At the RPBE level, an undercoordinated C atom with three Si neighbours near the interface of 4H-SiC/SiO2 on the polar faces of the 4H-SiC (0.8 Å into the 4H-SiC from interface 2, the C face, (000-1), of 4H-SiC against SiO2, total charge 0, reaction: C• + NH3 → C-NH2 + H) (remark: one path at one site in one model; not checked against measurements) shows a forward barrier height of 1.72 eV, an E_a,rev of 0.67 eV and a ΔE = E_final − E_initial of 1.05 eV.
According to r²SCAN+rVV10, a silicon dangling bond with one oxygen and two silicon neighbors close to the interface of a HfO2/SiO2 bilayer on Si(001) (model 2) (0.5 Å into the Si from interface 1, the upper (001) face of Si against SiO2, total charge 0, reaction: Si• + HF → Si-F + H) (remark: one path at one site in one model; the released atom ends up bonded, not free; the reactants have a lower arrangement; not checked against measurements) has a forward barrier height of 0.89 eV and a ΔE = E_final − E_initial of -2.11 eV.
According to r²SCAN+rVV10, a near-interface Ga dangling bond with three N back-bonds at SiO2 on both polar faces of Al0.25Ga0.75N (0.6 Å into the Al0.25Ga0.75N from interface 1, the metal face, (0001), of Al0.25Ga0.75N against SiO2, total charge 0, reaction: among the atoms of Ga• + H2O, a step that breaks Ga-O and O-H and forms Al-O, Ga-H, Ga-O and Ga-O) (remark: one path at one site in one model; a more direct path may be much lower; may include a change elsewhere in the stack; the reactants have a lower arrangement; not checked against measurements) has a forward barrier height of 1.56 eV.
According to r²SCAN+rVV10, a Si dangling bond (backed by two Si and one Ge, a model of the Pb1 centre) near the interface of SiO2 layer on Si0.75Ge0.25(001) strained to match silicon in-plane (1.0 Å into the Si0.75Ge0.25 from interface 1, total charge 0, reaction: Si-H + NH3 → Si-NH2 + H2) (remark: one path at one site in one model; the bonds that change differ from those named; an end point may not be fully relaxed; not checked against measurements) has a forward barrier height of 1.86 eV, an E_a,rev of 1.71 eV and a ΔE = E_final − E_initial of 0.15 eV.
At the r²SCAN+rVV10 level, a Ga dangling bond (backed by three N) near the interface of Al2SiO5 on GaN(0001) (0.9 Å into the GaN from interface 1, the Ga face, (0001), of GaN against Al2SiO5, total charge 0, reaction: Ga-H + H′2 → Ga-H′ + HH′) (remark: one path at one site in one model; not checked against measurements) shows a forward barrier height of 0.93 eV, an E_a,rev of 0.66 eV and a ΔE = E_final − E_initial of 0.27 eV.
At the r²SCAN level, the Ga2In≡As• dangling-bond center near the Al2O3/In0.5Ga0.5As(110) interface (1.0 Å into the In0.5Ga0.5As from interface 1, the upper (110) face of In0.5Ga0.5As against Al2O3, total charge 0, reaction: As• + H2O → As-OH + H) (remark: one path at one site in one model; the released atom ends up bonded, not free; an end point may not be fully relaxed; more than one step, with one saddle converged; the path dips below its start; not checked against measurements) shows a forward barrier height of 1.34 eV.
At the LC-ωPBE level, a Ga dangling bond (backed by three N) near the interface of SiO2 on GaN(1-100) (0.7 Å into the GaN from interface 2, total charge 0, reaction: Ga• + HF → Ga-F + H) (remark: one path at one site in one model; an end point may not be fully relaxed; more than one step, with one saddle converged; not checked against measurements) shows a forward barrier height of 1.79 eV and an E_a,rev of 1.15 eV.
According to HISS, an As DB (neighbors: 2 Ga, 1 Al) near the Al2O3/GaAs(001) interface (As-terminated GaAs) (1.0 Å into the GaAs from interface 2, the lower As-terminated (001) face of GaAs against Al2O3, total charge +1, reaction: among the atoms of As-H, a step that breaks As-H and forms As-H and As-As) (remark: one path at one site in one model; a more direct path may be much lower; not checked against measurements) has a forward barrier height of 1.27 eV.
According to r²SCAN, oxygen vacancy near the SiO2/Si(001) interface (0.0 Å into the Si from interface 1, total charge 0, reaction: among the atoms of Si-Si + HCl, a step that breaks Si-Si and Cl-H and forms Si-H, Si-H and Si-Cl) (remark: one path at one site in one model; a more direct path may be much lower; not checked against measurements) has a forward barrier height of 1.11 eV and an E_a,rev of 0.57 eV.
According to RPBE, a dangling O bond (one Ge back-bond) in the near-interface region of GeO2 on Ge(110) (1.8 Å into the amorphous GeO2 from interface 1, total charge 0, reaction: O-H → bare O + H in a nearby bond) (remark: one path at one site in one model; not checked against measurements) has a forward barrier height of 2.77 eV, an E_a,rev of 0.78 eV and a ΔE = E_final − E_initial of 2.00 eV.
At the HSE06 level, a Si dangling bond (Si₂Ge back-bonds) near the interface of HfO2/SiO2 with Si0.75Ge0.25(001) strained to the Si lattice (0.4 Å into the Si0.75Ge0.25 from interface 1, the upper (001) face of Si0.75Ge0.25 against SiO2, total charge 0, reaction: Si-H + H2O → Si-OH + H2) (remark: one path at one site in one model; the molecule starts bonded to another atom; not checked against measurements) shows a forward barrier height of 3.01 eV.
At the HSE06 level, a Ge dangling bond bonded to two Si atoms and one Ge atom near the interface between SiO2 and fully relaxed Si0.25Ge0.75(001) (1.4 Å into the Si0.25Ge0.75 from interface 1, total charge 0, reaction: Ge• + HCl → Ge-Cl + H) (remark: one path at one site in one model; the released atom ends up bonded, not free; not checked against measurements) shows a forward barrier height of 0.89 eV, an E_a,rev of 1.07 eV and a ΔE = E_final − E_initial of -0.17 eV.